Calculated properties

Task: estimate the HSE06 ΔSCF on r²SCAN+rVV10 geometries result for an N atom (in C7H12HfNS; bonded to 2 C and Hf) of the adsorbed product of the step O-Hf(C5H5)(NMe2)2* + H2S → O-Hf(C5H5)(NMe2)(SH)* + HNMe2 (earlier: HfCp(NMe2)3 binds at O-H and loses NMe2 as HNMe2) on α-cristobalite SiO2(101) with 4.9 single silanols per nm² (coverage 0.61 per nm²) (remark: not checked against measurements; the product may have lower forms).
Answer: shift in N 1s core-electron binding energy (CEBE) from N coordinated to 2 C and one Hf in an isolated HfCp(NMe2)3 molecule 0.48 eV